r²SCAN with HSE06 band edges gives Cr on a BeTe(110) substrate (remark: this method failed a lab check: a barrier's change between two contacts on one III–V crystal; this method failed a lab check: a barrier's change between two nitrides or other such compounds on Si or Ge) an electron injection barrier of 1.10 eV and a hole injection barrier of 1.30 eV.
r²SCAN+rVV10 gives P21212 As2SO6(001) on Ibam SiS2(100) an ideal work of separation of 0.112 J/m^2, a minimum interfacial distance of 3.08 angstrom and an interfacial dipole of 0.0522 eV.
r²SCAN+rVV10 with HSE06 band edges gives cubic BaNbO3(110) on monoclinic AlWO4(20-1) (remark: this method failed a lab check: a barrier's change between two metals on one substrate) an electron injection barrier of 0.351 eV and a hole injection barrier of 1.98 eV.
hybrid DFT (HSE06) predicts that RaLaFe2O5 (space group #123) has a maximum local magnetic moment of 3.77 μ_B and a volume magnetization μ0M of 0.00 T.
r²SCAN+rVV10 gives cubic KF(100) covered by cubic TiN(100) (remark: this method failed a lab check: work of separation) an ideal work of separation of 0.354 J/m^2.
DFT (r2SCAN) predicts that Ca4BiSb3 (space group #156) has a magnetization M of 0.00 μB/atom.
r²SCAN+rVV10 with HSE06 band edges gives cubic CaF2(110) on a rhombohedral CaCN2(01-12) substrate a valence-band offset (CaF2 minus CaCN2) of -4.78 eV and a conduction-band offset (CaF2 minus CaCN2) of -0.143 eV.
r²SCAN+rVV10 gives monoclinic ZrO2(110) covered by tetragonal TiSb2(101), fit 2 (remark: this method failed a lab check: work of separation) an ideal work of separation of 1.03 J/m^2.
r²SCAN+rVV10 predicts that rhombohedral Ba3Nb2O8(0001) covered by cubic ThO2(111) has an ideal work of separation of 0.663 J/m^2, a minimum interfacial distance of 2.33 angstrom and an interfacial dipole of 2.11 eV.
r²SCAN+rVV10 with HSE06 band edges gives an Ir(111) coating on baddeleyite-type ZrO2(001) an electron injection barrier of 1.82 eV.
r²SCAN+rVV10 with HSE06 band edges predicts that cubic KF(100) on a rhombohedral LiRhO2(0001) substrate has a valence-band offset (KF minus LiRhO2) of -3.95 eV and a conduction-band offset (KF minus LiRhO2) of 1.06 eV.
HSE06 + SOC gives the GaAs0.3125Sb0.6875–In0.0625Al0.9375As heterointerface, pseudomorphic on In0.25Ga0.75As(001) a conduction-band offset (In0.0625Al0.9375As minus GaAs0.3125Sb0.6875) of -0.0916 eV, a valence-band offset (GaAs0.3125Sb0.6875 minus In0.0625Al0.9375As) of 1.23 eV, a calculated energy gap of GaAs0.3125Sb0.6875 of 0.727 eV and a calculated energy gap of In0.0625Al0.9375As of 1.87 eV.
r²SCAN+rVV10 predicts that I4/m Ti5Te4(110) on P42/mnm GeO2(100) (remark: this method failed a lab check: work of separation) has an ideal work of separation of 1.13 J/m^2.
DFT (r2SCAN) predicts that Mn3Fe2CoNi3 (space group #99) has a misfit strain ε on the MgAl2O4(001) substrate (optimal simple match with symmetry preserved) of 0.10 %.
r²SCAN+rVV10 with HSE06 band edges predicts that PtSe2/PtTe2 bilayer has a conduction-band offset (PtSe2 minus PtTe2) of -0.0272 eV.
r²SCAN+rVV10 gives GaGeTe on SbI3 an interlayer binding energy of 10.7 meV/Å^2, a van der Waals gap of 3.84 angstrom and an interfacial dipole of -0.0104 eV.
r²SCAN with HSE06 band edges predicts that GdSi on BeTe(001) (remark: this method failed a lab check: a barrier's change between two contacts on one III–V crystal; this method failed a lab check: a barrier's change between two nitrides or other such compounds on Si or Ge; 4f levels left out) has an electron injection barrier of 1.17 eV and a hole injection barrier of 1.24 eV.
DFT (PBEsol) predicts that Sc6Hf2N (space group #225) has a modulus of rigidity of 13 GPa and a Young's modulus E of 36 GPa.
r²SCAN+rVV10 gives cubic Au(100) covered by cubic BaMoO3(100), fit 2 an ideal work of separation of 1.46 J/m^2, a minimum interfacial distance of 3.55 angstrom and a contact potential Vc of -4.29 eV.
DFT (r2SCAN) gives BaNb4O11 (space group #182) a magnetization M of 0.00 μB/atom.
r²SCAN+rVV10 gives rhombohedral KLaO2(10-14) covered by cubic KCl(110), fit 2 an ideal work of separation of 0.371 J/m^2, a minimum interfacial distance of 2.77 angstrom and an interfacial dipole of 0.562 eV.
r²SCAN+rVV10 predicts that tetragonal ZnF2(100) covered by cubic Au(111), fit 2 has a minimum interfacial distance of 2.66 angstrom and an interfacial dipole of -0.234 eV.
r²SCAN+rVV10 with HSE06 band edges gives P-3m1 MgCl2(0001) on I41/amd GdVO4(100) (remark: 4f levels left out) a valence-band offset (MgCl2 minus GdVO4) of -0.559 eV and a conduction-band offset (MgCl2 minus GdVO4) of 1.98 eV.
DFT (r2SCAN) gives Ti5Ge3 on an InGaAs2(001) substrate an interface energy of 0.230 J/m^2.